DFT results

Within r2SCAN meta-GGA, a (001)-oriented pentatitanium trisilicide surface (I4/mcm, #140) (terminated by 2 Ti over TiSi₂) is found to have a work function of 3.55 eV. Experimentally, Ti5Si3 (P63/mcm) has a work function of 3.71 eV. The (110) facet of kononovite (NaMg(SO₄)F) (terminated by O over NaSO, from the bulk band edges) was studied in r2SCAN meta-GGA, where its electron affinity equals 1.77 eV. An isolated Pt impurity in tetragonal perovskite monostrontium ruthenate (I4/mcm, #140) was studied in r2SCAN meta-GGA (remark: it replaces Ru), where its heat of solution at saturation equals 1.05 eV and its change of volume equals 2.2 Å³ per solute atom. The sulfur-strontium pair (S(O)–Sr(Hf)) in monoclinic hafnium(IV) oxide (P2₁/c, #14) was studied in HSE06 hybrid DFT (remark: the host may rearrange around Sr_Hf(0)), where its binding energy (positive if they attract) (between neutral defects) equals 3.32 eV. Within r2SCAN meta-GGA, a (0001)-oriented LiSrP surface (P6₃/mmc, #194) (terminated by half a plane of Sr over LiP, from the bulk band edges) (remark: The ionisation energy lies outside the usual range, so it may be wrong) is found to have an ionization potential of 1.59 eV. Within PBE0, the chlorine-oxygen pair (Cl(O)–Oᵢ) in monoclinic zirconium(IV) oxide (remark: Cl_O–O_i(+3) has rearranged away from the named sites) is found to have a transition level above valence band (+3/+1) of 1.44 eV. Within r2SCAN meta-GGA, the (0001) surface of BaCu2Ga (R-3m) (ending in half a plane of Ba over Cu) is found to have a surface energy of 0.76 J/m². The (0001) surface of SrCaF4 (R-3m) (ending in F over Sr, from the bulk band edges) was studied in HSE06 hybrid DFT, where its ionization potential equals 9.27 eV. Within r²SCAN+U, a configurationally random alloy of GdTi₀.₂₅Ga₀.₇₅O₃ (Pnma, #62) is found to have a mean nearest neighbour distances (Ti–O) of 2.04 Å and a mean nearest neighbour distances (Ga–O) of 1.99 Å. Within DD-RSH-CAM, a magnesium monovacancy in double perovskite La₂MgPtO₆ (remark: further charges may be stable) is found to have a transition level above valence band (-1/-2) of 0.87 eV and a transition level below conduction band (-1/-2) of 4.17 eV. a (10-12)-oriented beta-quartz-type aluminium orthophosphate surface (terminated by O over O, from the bulk band edges) was studied in r2SCAN meta-GGA, where its ionization potential equals 9.32 eV. Within r²SCAN with HSE06 band edges, a selenium monovacancy in rhombohedral silver bismuth diselenide (R-3m, #166) (at the chemical potential limit most favorable to the defect) (remark: further charges may be stable) is found to have a formation energy with Fermi level at valence band top (charge +2) of 0.71 eV, a formation energy with Fermi level at valence band top (charge +1) of 1.15 eV and a formation energy with Fermi level at valence band top (charge 0) of 1.30 eV. Within HSE06 hybrid DFT, holmium replacing cesium in beta-Cs₂I₄O₁₁ (4e site (0.37, 0.25, 0.43)) (remark: further charges may be stable; 4f levels left out) is found to have a transition level above valence band (+2/0) of 2.35 eV and a transition level below conduction band (+2/0) of 1.98 eV. Paired Cd-on-Te and Te-on-Cd antisites in Cd₄TeSe₃ (P-43m, #215) (charge: 0) was studied in r²SCAN+rVV10, where its energy to exchange two nearby atoms equals 4.45 eV. A magnesium monovacancy in barium magnesium carbonate (R-3, #148) was studied in HSE06 hybrid DFT, where its transition level above valence band (0/-2) equals 1.15 eV and its transition level below conduction band (0/-2) equals 5.10 eV. Within r²SCAN+rVV10, a (010)-oriented monopotassium cyanamide surface (P2₁2₁2₁, #19) (terminated by H over H and CN₂) is found to have a surface energy of 0.28 J/m². Phosphorus replacing aluminum in alpha-aluminum(III) oxide (R-3c, #167) was studied in HSE06 hybrid DFT, where its transition level above valence band (-2/-4) equals 7.22 eV and its transition level below conduction band (-2/-4) equals 0.88 eV. Y on Ba's site in Ba2LaAg5S6 (C2/m) (in the growth that favours it most) was studied in r²SCAN with HSE06 band edges, where its formation energy with Fermi level at valence band top (charge +1) equals 0.31 eV and its formation energy with Fermi level at valence band top (charge -1) equals 4.37 eV. a (110)-oriented NiAlCr₄S₈ surface (F-43m, #216) (terminated by S (out of CrS₂) over CrS (out of CrS₂), NiAlCr₂S₄ and CrS₂, from the bulk band edges) was studied in HSE06 hybrid DFT, where its electron affinity equals 4.34 eV. Within r²SCAN with HSE06 band edges, sulfur replacing selenium in LiGeSe₂ (P-1, #2) (2i site at (0.24, 0.02, 0.75), under the growth conditions most favorable for the defect) is found to have a formation energy with Fermi level at valence band top (charge 0) of 0.12 eV. Within r2SCAN meta-GGA, a (101)-oriented EuRu₂Ge₂ surface (I4/mmm, #139) (terminated by half a plane of Eu over Ru) is found to have a moment within spheres of topmost atoms (Eu) of 6.84 μB. Within r²SCAN+rVV10, a (010)-oriented CsCuUSe₃ surface (Cmcm, #63) (terminated by Cs over 2 Se) is found to have an outer atoms move out from slab middle (Cs) of -0.33 Å. Thulium replacing thorium in thorium nitride bromide (P4/nmm, #129) was studied in r²SCAN+rVV10 with HSE06 band edges (remark: 4f levels left out), where its transition level above valence band (+3/-1) equals 0.89 eV and its transition level below conduction band (+3/-1) equals 2.74 eV. Tin replacing indium in CuZn₂InSe₄ (I-42m, #121) was studied in r²SCAN with HSE06 band edges, where its emission width at 300 K (hole capture at charge 0) equals 0.34 eV.